Task: estimate the ωB97M-V//ωB97X-D3(BJ) result for the gas-phase dissociative electron attachment e⁻ + MnCp(CO)(PH3) → MnCp(CO)⁻ + PH3 (remark: not checked against measurements; a ground state's spin is unsure; spin-contaminated).
Answer: thermochemical threshold E$_{th}$(0 K) 0.08 eV

Q: What does PBE0-D3(BJ)//ωB97X-D3(BJ) give for the gas-phase dissociative electron attachment e⁻ + SbH2(OSiMe3) → SbH(OSiMe3) + H⁻ (remark: not checked against measurements)?
A: The thermochemical threshold E$_{th}$(0 K) is 2.03 eV.

Task: estimate the r2SCAN-D4//ωB97X-D3(BJ) result for the gas-phase ion-pair formation e⁻ + Hf(OMe)4(SMe2) → Hf(OMe)4⁻ + Me2S⁺ + e⁻ (remark: not checked against measurements).
Answer: thermochemical threshold E$_{th}$(0 K) 9.42 eV

Q: What does PBE0-D3(BJ)//ωB97X-D3(BJ) give for fragmentation of the vapor-phase Mo(CO)5(py) complex on electron capture into a Mo(CO)5⁻ ion and a pyridine molecule (py: pyridine) (remark: not checked against measurements)?
A: The thermochemical threshold E$_{th}$(0 K) is -0.59 eV.

Q: What does CCSD(T)//ωB97X-D3(BJ) give for the GeCl$_{2}$(OSiH$_{3}$)⁺ + Cl + 2e⁻ channel in electron ionization of gaseous GeCl$_{3}$(OSiH$_{3}$) (remark: not checked against measurements)?
A: The thermochemical threshold E$_{th}$(0 K) is 11.97 eV.

Task: estimate the CCSD(T)//ωB97X-D3(BJ) result for the gas-phase dissociative electron attachment e⁻ + MnCp(NH2) → Mn(NH2)⁻ + Cp (remark: not checked against measurements).
Answer: thermochemical threshold E$_{th}$(0 K) 2.61 eV

Task: estimate the CCSD(T)//ωB97X-D3(BJ) result for the gas-phase ion-pair formation e⁻ + SiCpF3 → SiF3⁻ + Cp⁺ + e⁻ (remark: not checked against measurements).
Answer: thermochemical threshold E$_{th}$(0 K) 9.56 eV

Q: What does ωB97M-V//ωB97X-D3(BJ) give for the gas-phase dissociative electron attachment e⁻ + Pt(C2Me2)(CO)2 → Pt(CO)2⁻ + MeC≡CMe (C2Me2: 2-butyne) (remark: not checked against measurements)?
A: The thermochemical threshold E$_{th}$(0 K) is 0.41 eV.

Task: estimate the CCSD(T)//ωB97X-D3(BJ) result for the gas-phase dissociative electron attachment e⁻ + MnCp(OH) → MnCp⁻ + OH (remark: not checked against measurements).
Answer: thermochemical threshold E$_{th}$(0 K) 3.57 eV

Task: estimate the CCSD(T)//ωB97X-D3(BJ) result for the gas-phase ion-pair formation e⁻ + GaMe3(SMe2) → GaMe3⁻ + Me2S⁺ + e⁻ (remark: not checked against measurements).
Answer: thermochemical threshold E$_{th}$(0 K) 9.34 eV

Q: What does CCSD(T)//ωB97X-D3(BJ) give for the gas-phase ion-pair formation e⁻ + Si(nBu)F3 → SiF3⁻ + nBu⁺ (rearranged) + e⁻ (remark: not checked against measurements)?
A: The thermochemical threshold E$_{th}$(0 K) is 8.99 eV.

Q: What does ωB97M-V//ωB97X-D3(BJ) give for the gas-phase dissociative ionization e⁻ + GaMe3(thf) → GaMe3⁺ + THF + 2 e⁻ (thf: tetrahydrofuran) (remark: not checked against measurements)?
A: The thermochemical threshold E$_{th}$(0 K) is 9.21 eV.

Q: What does PBE0-D3(BJ)//ωB97X-D3(BJ) give for the gas-phase dissociative ionization e⁻ + Co(tBu-dad)2 → Co(tBu-dad)⁺ + tBu-dad + 2 e⁻ (tBu-dad: 1,4-di-tert-butyl-1,4-diazabutadiene) (remark: not checked against measurements)?
A: The thermochemical threshold E$_{th}$(0 K) is 8.77 eV.

Q: What does CCSD(T)//ωB97X-D3(BJ) give for the gas-phase dissociative electron attachment e⁻ + SbMe2(NHtBu) → SbMe2⁻ + NHtBu (remark: not checked against measurements)?
A: The thermochemical threshold E$_{th}$(0 K) is 1.70 eV.

Q: What does ωB97M-V//ωB97X-D3(BJ) give for the gas-phase dissociative ionization e⁻ + Cr(CO)4(CNMe) → Cr(CO)3(CNMe)⁺ + CO + 2 e⁻ (CNMe: methyl isocyanide) (remark: far from the other functionals; a ground state's spin is unsure)?
A: The thermochemical threshold E$_{th}$(0 K) is 6.99 eV.

Task: estimate the r2SCAN-D4//ωB97X-D3(BJ) result for the gas-phase channel e⁻ + LaCl$_{3}$·C4H8O → LaCl$_{2}$·C4H8O + Cl⁺ + 2 e⁻ (thf: tetrahydrofuran) (remark: not checked against measurements).
Answer: thermochemical threshold E$_{th}$(0 K) 18.57 eV

Q: What does r2SCAN-D4//ωB97X-D3(BJ) give for the gas-phase dissociative electron attachment e⁻ + BCl2(iPr-amd) → BCl(iPr-amd)⁻ + Cl (iPr-amd: N,N'-diisopropylacetamidinato) (remark: not checked against measurements)?
A: The thermochemical threshold E$_{th}$(0 K) is 3.90 eV.

Task: estimate the PBE0-D3(BJ)//ωB97X-D3(BJ) result for the gas-phase dissociative electron attachment e⁻ + ZrPh(OMe)3 → ZrPh(OMe)2 + OCH3⁻ (remark: not checked against measurements).
Answer: thermochemical threshold E$_{th}$(0 K) 3.49 eV

Q: What does r2SCAN-D4//ωB97X-D3(BJ) give for gas-phase DEA of MoF$_{5}$(hmds) with loss of a neutral bis(trimethylsilyl)aminyl radical to give MoF$_{5}$⁻ (hmds: bis(trimethylsilyl)amido) (remark: not checked against measurements)?
A: The thermochemical threshold E$_{th}$(0 K) is -0.21 eV.

Q: What does r2SCAN-D4//ωB97X-D3(BJ) give for the gas-phase dissociative electron attachment e⁻ + Ge(NH2)(dmamp) → Ge(dmamp) + NH2⁻ (dmamp: 1-dimethylamino-2-methyl-2-propoxo) (remark: not checked against measurements)?
A: The thermochemical threshold E$_{th}$(0 K) is 2.79 eV.

Q: What does r2SCAN-D4//ωB97X-D3(BJ) give for the gas-phase dissociative ionization e⁻ + Zr(NCO)(NMe2)3 → Zr(NMe2)3 + NCO⁺ + 2 e⁻ (remark: not checked against measurements)?
A: The thermochemical threshold E$_{th}$(0 K) is 17.04 eV.

Q: What does ωB97M-V//ωB97X-D3(BJ) give for the gas-phase dissociative electron attachment e⁻ + NbPhF4 → NbPhF3⁻ + F (remark: not checked against measurements; a ground state's spin is unsure)?
A: The thermochemical threshold E$_{th}$(0 K) is 3.96 eV.

Task: estimate the r2SCAN-D4//ωB97X-D3(BJ) result for electron-impact cracking of Cr(CO)$_{5}$(PF$_{3}$) gas to Cr(CO)$_{5}$⁺ + PF$_{3}$ + 2e⁻ (remark: not checked against measurements; the double hybrid and the other functionals disagree; a ground state's spin is unsure).
Answer: thermochemical threshold E$_{th}$(0 K) 10.17 eV

Task: estimate the r2SCAN-D4//ωB97X-D3(BJ) result for the gas-phase dissociative electron attachment e⁻ + W(O)Et4 → WEt4 + O⁻ (remark: not checked against measurements).
Answer: thermochemical threshold E$_{th}$(0 K) 5.09 eV